Calculated properties

Mn replacing Al at the coincidence-site interface joining the (111) face of Al3Sc to a graphene bilayer, substitutional solute, most compressed Al site, 0.87 nm² of interface per solute atom, 3:16 commensurate surface cells, in-plane rotation 30°, graphene strained 1.8% and 1.8%
functional: r2SCAN+rVV10
remark: not checked against measurements; an idealized interface, with no sites tried inside the graphene
solute binding energy relative to a substitutional site in bulk Al3Sc, negative if bound: 0.22 eV

substitutional Mn_Sc at the coincidence boundary between Al3Sc (111) and Si-terminated 3C-SiC (111), 1.16 nm² of interface per solute atom, surface cell ratio 4:13, relative rotation 13.9°, residual SiC strain 4.1% / 4.1%
functional: PBEsol
remark: not checked against measurements; an idealized interface, with no sites tried inside the SiC
segregation energy at the most stable site, relative to a substitutional site in bulk Al3Sc (negative = favorable segregation): -1.69 eV

Mn substituting for Al at the coincidence interface of Al3Sc(111) with Ti-terminated TiN(111), one solute atom per 0.87 nm², matched at 1:4 surface cells, rotated by 0°, TiN strained by -3.4% and -3.4%
functional: RPBE
remark: not checked against measurements; an idealized interface, with no sites tried inside the TiN
segregation energy at the most stable site, relative to a substitutional site in bulk Al3Sc (negative = favorable segregation): 0.18 eV

Mo substituting for Al at the Σ11 (113)[1-10] symmetric tilt grain boundary in L12 Al3Sc, one solute atom per 1.11 nm²
functional: PBEsol
remark: not checked against measurements
segregation energy at the most stable site, relative to a substitutional site in bulk Al3Sc (negative = favorable segregation): -0.08 eV